Simulation summary

Within PET-OMat-S (machine-learned potential), PdNi3Ge4 (Pm, no. 6) is found to have a shear modulus (Hill average) of 48.36 GPa and a Young's modulus (Hill average) of 129.0 GPa.